Calculated properties

crystal  system  functional  remark  result
aqueous cleavage of the Si-Si bond of SiF-Si at a corner of a ten-atom cage cut from silicon and capped with H, as on a (111) face (a cluster model of silicon) by water (helped by NH3)  with 3 extra explicit water molecules and 1 M etchant, via an associative route  B3LYP-D4/C-PCM  this method missed its lab check  Gibbs energy rise at 25 °C (between the two points that set ωB97M-V's barrier) 54.6 kJ/mol
amorphous indium gallium zinc oxide with an atomic ratio of In:Ga:Zn = 2:1:2  O atom (bonded to 2 In and 1 Zn; 3.97 Å from the defect) at interstitial H (charge +1; as a hydroxyl; nearest metals Ga at 2.4 Å, Zn at 2.4 Å, Ga at 2.9 Å, Zn at 3.0 Å and In at 3.3 Å)  LAK on r²SCAN geometries  such values missed their lab check; a learned potential made the glass  quadrupole coupling C_Q of ¹⁷O 4.67 MHz
m-ZrO2  C_{O}–Si_{Zr} complex, ground-state structure at each charge state q  DD-r²SCAN  its two charges lie on unlike sites or axes; not checked against measurements  transition level above valence band (+2/-2) 3.85 eV; pressure coefficient of the transition level's height above the valence band (+2/-2) 25 meV/GPa; pressure coefficient of the transition level's depth below the conduction band (+2/-2) -23 meV/GPa
gas-phase ion-pair formation e⁻ + V(NMe2) → V⁻ + NMe2⁺ (rearranged) + e⁻  -  PBE0-D3(BJ)//ωB97X-D3(BJ)  not checked against measurements  thermochemical threshold energy at 0 K 8.39 eV
amorphous indium-zinc oxide (1:3 In:Zn)  Zn atom (bonded to 5 O; to 4 O without the defect; 2.67 Å from the defect) at interstitial H (charge -1; as a hydroxyl; nearest metals Zn at 2.5 Å, Zn at 2.6 Å, Zn at 2.7 Å, Zn at 2.7 Å and Zn at 2.8 Å)  r2SCAN meta-GGA  such values missed their lab check; a learned potential made the glass; it may ionize in a larger cell; metals trap two of the electrons, and in HSE06 such forms are almost never as stable as charge +1; includes a lasting rearrangement of the glass  quadrupole coupling C_Q of ⁶⁷Zn -32.3 MHz; field-gradient asymmetry η 0.83
amorphous indium-gallium oxide (1:2 In:Ga)  O atom (bonded to 4 In; 3.49 Å from the defect) at an O vacancy (charge +2; the missing O was bonded to 2 In and 1 Ga; nearest metals Ga at 2.2 Å, In at 2.5 Å, Ga at 2.5 Å, In at 2.9 Å and In at 3.5 Å)  LAK on r²SCAN geometries  such values missed their lab check; a learned potential made the glass  quadrupole coupling C_Q of ¹⁷O -2.32 MHz
amorphous In-Ga-Zn oxide (In:Ga:Zn = 2:1:3)  O atom (bonded to 2 In and 1 Ga; to 3 In and 1 Ga without the defect; 3.59 Å from the defect) at an O vacancy holding two H (charge +2; as one H on metal and a hydroxyl; the missing O was bonded to 1 Ga and 3 Zn; nearest metals Zn at 1.9 Å, Zn at 2.0 Å, Zn at 2.3 Å, Ga at 3.1 Å and Zn at 3.4 Å)  r2SCAN meta-GGA  such values missed their lab check; a learned potential made the glass; the sign means little, as η is near 1  quadrupole coupling C_Q of ¹⁷O 4.56 MHz; field-gradient asymmetry η 0.93
substitutional P on a Si site at the C54 TiSi2(001)/bcc Ta(110) coincidence interface  interface of 6:15 surface cells with one solute atom in each 1.18 nm², lattices rotated 10.7° relative to each other, Ta strain components 1.6% and 0.2%, shortest cell edge a and longest c  r2SCAN meta-GGA  not checked against measurements; an idealized interface, with no sites tried inside the Ta  segregation energy from a substitutional site in bulk TiSi2 (negative if bound) (most stable site) -0.32 eV
extra O atom at an interstitial site in an Ru(0001)/a-HfO2/Ru(0001) sandwich  interface #1, 3.0 Å from the electrode's outermost atomic layer, 10.5×10¹³/cm²  LAK  one site in one model; includes another atom's leaving its site  number of Bader electrons that the electrode gains from the defect -0.97; Bader charge of the O atom -1.27 e
CH3(ads) → CH2(ads) + H(ads) on Al/Cu-terminated θ-CuAl2(101)  -  RPBE//rev-vdW-DF2  -  activation barrier from the adsorbed reactant 1.47 eV
Mg on Zr's site in amorphous Ni50Zr50  mean over sites  RPBE on r²SCAN geometries  the same calculation in r2SCAN missed its lab check; a learned potential made the glass; only 2 sites gave a value; sites were chosen for an easy hop of the host's atom  activation energy of the vacancy hop relative to Zr's own (barrier difference less binding) 0.02 eV
Nb(CH3)3Cl2 + HI → Nb(CH3)2Cl2I + CH4 protolysis transition state in the gas phase  on the singlet potential energy surface  ωB97X-D3(BJ)  -  Nb-C distance (breaking bond) 2.27 Å; Nb-C Mayer bond order (breaking bond) 0.89; H-I distance (breaking bond) 1.75 Å; H-I Mayer bond order (breaking bond) 0.66; Nb-I distance (forming bond) 3.24 Å; Nb-I Mayer bond order (forming bond) 0.39